Relaxed structures from a DFT study of Cd on Ga's site next to Si on Ga's site in GaP (F-43m)

They can include metastable forms, forms that only their symmetry keeps from distorting, and reference structures, such as a clean host or a free molecule. Many lattices were held, and may come from another functional. Learned potentials proposed many of the starting structures, and made any amorphous part.

A supercell with the defect (1 Cd, 30 Ga, 32 P and 1 Si atoms), relaxed in r2SCAN:
64
Lattice="0 0 10.9039 0 10.9039 0 -10.9039 0 0" pbc="T T T"
Ga -8.199 2.747 0.001
Ga -0.014 5.43 0.013
Ga -5.473 5.472 0.001
Ga -8.155 8.191 0.013
Ga -2.72 8.167 0.003
Ga -10.893 10.897 0.002
P -9.527 1.351 1.366
P -4.088 1.362 1.369
P -6.817 4.09 1.361
P -1.388 4.085 1.37
P -9.54 6.814 1.358
P -4.078 6.801 1.366
P -1.36 9.538 1.364
P -6.81 9.566 1.369
Ga -8.184 0 2.721
Ga -10.9 2.725 2.727
Ga -5.457 2.73 2.718
Ga -8.182 5.456 2.727
Ga -2.726 5.458 2.722
Ga -10.901 8.175 2.722
Ga -5.451 8.174 2.728
Ga -2.723 10.9 2.73
P -6.812 1.35 4.069
P -1.37 1.362 4.102
P -9.528 4.087 4.106
P -4.075 4.086 4.068
P -6.813 6.801 4.106
P -1.377 6.816 4.072
P -4.089 9.548 4.103
P -9.542 9.555 4.071
Ga -8.156 2.688 5.446
Ga -5.413 5.43 5.445
Ga -0.012 5.478 5.433
Ga -8.205 8.189 5.433
Ga -2.726 2.752 5.456
Ga -2.724 8.178 5.45
Ga -5.48 10.903 5.456
Ga 0.001 10.902 5.45
P -9.613 6.886 6.737
P -9.546 1.366 6.817
P -6.693 3.968 6.797
P -1.347 4.087 6.814
P -4.091 6.82 6.817
P -6.814 9.524 6.815
P -1.383 9.562 6.814
P -4.108 1.38 6.86
Ga -8.175 -0.001 8.15
Si -5.435 2.709 8.152
Ga -0.014 2.712 8.201
Ga -2.725 5.449 8.15
Cd -8.185 5.459 8.173
Ga -5.437 8.192 8.201
Ga -0.013 8.191 8.159
Ga -2.722 10.9 8.2
P -1.368 1.343 9.547
P -6.77 1.408 9.494
P -4.134 4.044 9.494
P -1.366 6.8 9.541
P -9.526 9.543 9.542
P -4.068 9.547 9.546
P -9.617 4.023 9.602
P -6.748 6.891 9.602
Ga -5.428 0.004 10.899
Ga -2.729 2.703 10.899

A supercell with the defect (1 Cd, 30 Ga, 32 P and 1 Si atoms), relaxed in HSE06:
64
Lattice="0 0 10.9039 0 10.9039 0 -10.9039 0 0" pbc="T T T"
Ga -8.196 2.746 0.001
Ga -0.013 5.431 0.013
Ga -5.471 5.469 0.001
Ga -8.156 8.19 0.013
Ga -2.72 8.168 0.002
Ga -10.894 10.898 0.002
P -9.527 1.352 1.365
P -4.088 1.362 1.368
P -6.816 4.09 1.362
P -1.389 4.085 1.368
P -9.54 6.814 1.358
P -4.077 6.801 1.364
P -1.361 9.538 1.363
P -6.811 9.566 1.368
Ga -8.183 0 2.722
Ga -10.9 2.725 2.727
Ga -5.455 2.729 2.72
Ga -8.181 5.455 2.728
Ga -2.726 5.457 2.722
Ga -10.901 8.175 2.722
Ga -5.451 8.173 2.727
Ga -2.723 10.9 2.73
P -6.812 1.35 4.069
P -1.371 1.364 4.102
P -9.527 4.087 4.106
P -4.077 4.086 4.069
P -6.813 6.802 4.106
P -1.377 6.816 4.072
P -4.089 9.549 4.102
P -9.543 9.556 4.071
Ga -8.155 2.688 5.448
Ga -5.415 5.43 5.448
Ga -0.01 5.477 5.434
Ga -8.204 8.189 5.434
Ga -5.478 0 5.456
Ga -2.726 2.753 5.456
Ga -2.723 8.177 5.451
Ga 0 10.902 5.45
P -9.613 6.887 6.737
P -9.546 1.365 6.816
P -6.692 3.965 6.8
P -1.347 4.087 6.814
P -4.091 6.82 6.816
P -6.813 9.526 6.814
P -1.385 9.564 6.814
P -4.11 1.385 6.862
Ga -8.174 -0.001 8.15
Si -5.434 2.707 8.153
Ga -0.012 2.711 8.201
Ga -2.725 5.448 8.15
Cd -8.184 5.459 8.174
Ga -5.438 8.19 8.201
Ga -0.013 8.191 8.16
Ga -2.724 10.902 8.201
P -1.369 1.344 9.546
P -6.767 1.411 9.491
P -4.136 4.04 9.49
P -1.367 6.8 9.541
P -9.526 9.545 9.541
P -4.07 9.547 9.546
P -9.617 4.022 9.603
P -6.748 6.89 9.603
Ga -5.43 0.003 10.899
Ga -2.729 2.703 10.899

A supercell with the defect (1 Cd, 30 Ga, 32 P and 1 Si atoms), relaxed in PBEsol:
64
Lattice="0 0 10.9039 0 10.9039 0 -10.9039 0 0" pbc="T T T"
Ga -8.198 2.746 0
Ga -0.013 5.43 0.013
Ga -5.473 5.471 0
Ga -8.156 8.191 0.013
Ga -2.72 8.168 0.003
Ga -10.894 10.897 0.003
P -9.527 1.351 1.365
P -4.088 1.362 1.369
P -6.817 4.09 1.361
P -1.388 4.085 1.369
P -9.54 6.814 1.357
P -4.077 6.801 1.365
P -1.36 9.538 1.364
P -6.811 9.566 1.369
Ga -8.184 0 2.722
Ga -10.9 2.724 2.727
Ga -5.456 2.73 2.719
Ga -8.182 5.456 2.726
Ga -2.726 5.458 2.723
Ga -10.901 8.175 2.723
Ga -5.45 8.174 2.726
Ga -2.722 10.9 2.73
P -6.812 1.35 4.068
P -1.37 1.362 4.103
P -9.529 4.088 4.105
P -4.077 4.087 4.068
P -6.814 6.803 4.105
P -1.376 6.816 4.073
P -4.088 9.548 4.103
P -9.542 9.554 4.072
Ga -8.157 2.689 5.445
Ga -5.415 5.431 5.445
Ga -0.01 5.477 5.434
Ga -8.203 8.189 5.434
Ga -5.479 0 5.456
Ga -2.726 2.753 5.456
Ga -2.723 8.177 5.451
Ga 0.001 10.901 5.451
P -9.609 6.883 6.741
P -9.546 1.366 6.816
P -6.704 3.978 6.798
P -1.346 4.087 6.815
P -4.092 6.82 6.816
P -6.813 9.524 6.815
P -1.382 9.56 6.815
P -4.105 1.379 6.857
Si -5.437 2.711 8.15
Ga -0.013 2.711 8.201
Ga -2.725 5.449 8.151
Cd -8.187 5.461 8.174
Ga -5.438 8.191 8.201
Ga -0.012 8.189 8.161
Ga -8.175 10.903 8.151
Ga -2.722 10.9 8.199
P -1.368 1.343 9.547
P -6.773 1.406 9.496
P -4.132 4.047 9.497
P -1.365 6.8 9.542
P -9.525 9.543 9.542
P -4.069 9.546 9.546
P -9.612 4.027 9.598
P -6.753 6.886 9.598
Ga -5.43 0.004 10.899
Ga -2.729 2.704 10.899

A supercell with the defect (1 Cd, 30 Ga, 32 P and 1 Si atoms), relaxed in RPBE:
64
Lattice="0 0 10.9039 0 10.9039 0 -10.9039 0 0" pbc="T T T"
Ga -0.013 5.431 0.013
Ga -8.157 8.191 0.013
Ga -2.72 8.168 0.003
Ga -10.894 10.898 0.003
P -9.527 1.353 1.364
P -4.088 1.362 1.369
P -6.816 4.09 1.361
P -1.389 4.085 1.369
P -9.54 6.814 1.358
P -4.079 6.8 1.364
P -1.36 9.538 1.364
P -6.81 9.567 1.369
Ga -8.184 0.001 2.722
Ga -10.9 2.725 2.727
Ga -5.456 2.73 2.719
Ga -8.182 5.456 2.727
Ga -2.727 5.458 2.722
Ga -10.901 8.175 2.723
Ga -5.451 8.174 2.727
Ga -2.723 10.901 2.73
P -6.812 1.35 4.069
P -1.371 1.363 4.103
P -9.527 4.087 4.107
P -4.076 4.085 4.068
P -6.812 6.801 4.107
P -1.377 6.817 4.072
P -4.089 9.549 4.103
P -9.542 9.555 4.072
Ga -8.156 2.689 5.447
Ga -5.415 5.43 5.447
Ga -0.012 5.476 5.433
Ga -8.202 8.19 5.433
Ga -5.479 0.001 5.457
Ga -2.727 2.752 5.457
Ga -2.723 8.178 5.451
Ga 0.001 10.902 5.45
P -9.613 6.887 6.738
P -9.546 1.366 6.817
P -6.692 3.966 6.802
P -1.346 4.086 6.815
P -4.091 6.82 6.817
P -6.813 9.524 6.815
P -1.383 9.562 6.815
P -4.109 1.383 6.862
Ga -8.174 0 8.151
Si -5.434 2.708 8.152
Ga -0.013 2.711 8.2
Ga -2.726 5.447 8.151
Cd -8.185 5.46 8.17
Ga -5.437 8.191 8.2
Ga -0.013 8.191 8.162
Ga -2.723 10.902 8.199
P -1.368 1.343 9.547
P -6.767 1.411 9.491
P -4.137 4.04 9.491
P -1.367 6.799 9.542
P -9.525 9.544 9.542
P -4.069 9.547 9.547
P -9.615 4.024 9.6
P -6.75 6.888 9.6
Ga -5.431 0.005 10.898
Ga -8.195 2.746 10.902
Ga -2.73 2.705 10.898
Ga -5.472 5.468 10.902
